First-principles data

- rock-salt SrO (Fm-3m): the Bethe-Salpeter equation (on r²SCAN's bands) E_b^BSE (lowest singlet exciton) 0.517 eV, first bright exciton energy above S_1 8 meV, total oscillator strength density of the lowest-lying bright exciton 4.33 per nm³, ΔE_ST 45.8 meV
- K2MgCl4 (I4/mmm), gap: G0W0: the Bethe-Salpeter equation (on r²SCAN's bands) E_b^BSE (lowest singlet exciton) 1.118 eV, first bright exciton energy above S_1 0.000 meV, total oscillator strength density of the lowest-lying bright exciton 5.82 per nm³, ΔE_ST 181.9 meV
- Li2CeN2 (P-3m1): the Bethe-Salpeter equation (on r²SCAN's bands) E_b^BSE (lowest singlet exciton) 0.308 eV, first bright exciton energy above S_1 86 meV, total oscillator strength density of the lowest-lying bright exciton 0.25 per nm³, lowest bright exciton oscillator strength for optimally polarised light 0.8 per nm³, ΔE_ST 201.2 meV
- Li2HfS3 (R-3), gap: G0W0: the Bethe-Salpeter equation (on r²SCAN's bands) E_b^BSE (lowest singlet exciton) 0.283 eV, energy difference ΔE between the first non-dark singlet state and the lowest singlet state 50 meV
- SBr3Cl (Pc): the Bethe-Salpeter equation (on r²SCAN's bands) E_b^BSE (lowest singlet exciton) 0.508 eV, first bright exciton energy above S_1 72 meV, total oscillator strength density of the lowest-lying bright exciton 0.28 per nm³, lowest bright exciton oscillator strength for optimally polarised light 0.8 per nm³, ΔE_ST 471.7 meV
- CsCu2Cl3 (Cmcm): the Bethe-Salpeter equation (on r²SCAN's bands) E_b^BSE (lowest singlet exciton) 0.926 eV, energy difference ΔE between the first non-dark singlet state and the lowest singlet state 0.000 meV, ΔE_ST 211.7 meV
- MgInPO4 (R-3): the Bethe-Salpeter equation (on r²SCAN's bands) E_b^BSE (lowest singlet exciton) 0.758 eV, energy difference ΔE between the first non-dark singlet state and the lowest singlet state 187 meV, ΔE_ST 600.3 meV
- antiperovskite Na3HSe: the Bethe-Salpeter equation (on r²SCAN's bands) E_b^BSE (lowest singlet exciton) 0.526 eV, first bright exciton energy above S_1 0.000 meV, total oscillator strength density of the lowest-lying bright exciton 14.86 per nm³, lowest bright exciton oscillator strength for optimally polarised light 14.9 per nm³
- rock salt barium monoselenide: the Bethe-Salpeter equation (on r²SCAN's bands) E_b^BSE (lowest singlet exciton) 0.249 eV, first bright exciton energy above S_1 15 meV, energy difference ΔE between the first non-dark singlet state and the lowest singlet state 15 meV, total oscillator strength density of the lowest-lying bright exciton 1.92 per nm³, lowest bright exciton oscillator strength for optimally polarised light 1.9 per nm³, ΔE_ST 38.7 meV
- SrPb2Cl6 (P31m): the Bethe-Salpeter equation (on r²SCAN's bands) E_b^BSE (lowest singlet exciton) 0.336 eV, first bright exciton energy above S_1 157 meV, ΔE_ST 103.1 meV
- ScOI (Pmmn): the Bethe-Salpeter equation (on r²SCAN's bands) E_b^BSE (lowest singlet exciton) 0.372 eV, first bright exciton energy above S_1 210 meV, total oscillator strength density of the lowest-lying bright exciton 2.90 per nm³, lowest bright exciton oscillator strength for optimally polarised light 8.7 per nm³, ΔE_ST 17.9 meV
- Cs2NaRhF6 (Fm-3m): the Bethe-Salpeter equation (on r²SCAN's bands) E_b^BSE (lowest singlet exciton) 4.302 eV, ΔE_ST 594.7 meV
- KNaSbF7 (P3): the Bethe-Salpeter equation (on r²SCAN's bands) E_b^BSE (lowest singlet exciton) 1.508 eV, first bright exciton energy above S_1 0.000 meV, total oscillator strength density of the lowest-lying bright exciton 0.25 per nm³
- quartz-type boron orthophosphate (P3_121), gap: G0W0: the Bethe-Salpeter equation (on r²SCAN's bands) E_b^BSE (lowest singlet exciton) 1.143 eV, first bright exciton energy above S_1 713 meV, energy difference ΔE between the first non-dark singlet state and the lowest singlet state 84 meV, ΔE_ST 418.1 meV
- SrAl4O7 (C2/c), gap: G0W0: the Bethe-Salpeter equation (on r²SCAN's bands) E_b^BSE (lowest singlet exciton) 0.714 eV, first bright exciton energy above S_1 0.000 meV, energy difference ΔE between the first non-dark singlet state and the lowest singlet state 0.000 meV, total oscillator strength density of the lowest-lying bright exciton 0.27 per nm³, lowest bright exciton oscillator strength for optimally polarised light 0.8 per nm³, ΔE_ST 55.9 meV
- Na2HfSe3 (C2/c): the Bethe-Salpeter equation (on r²SCAN's bands) E_b^BSE (lowest singlet exciton) 0.303 eV